{"compound": "MgP2O6", "space_group": "P-31m, #162", "method": "HSE12", "calculated direct gap Eg,dir [eV]": 9.398}
{"compound": "C7H5Br2NO2", "space_group": "P-1, #2", "system": "under uniaxial strain of -3% in the [001] direction", "method": "MN12-SX", "calculated direct gap Eg,dir [eV]": 3.796}
{"compound": "Pb2ZrBaO6", "space_group": "P4mm, #99", "method": "SOGGA11-X", "calculated direct gap Eg,dir [eV]": 4.544}
{"compound": "Ge2SnO4", "space_group": "C2/m, #12", "method": "HSE06", "calculated direct gap Eg,dir [eV]": 3.370}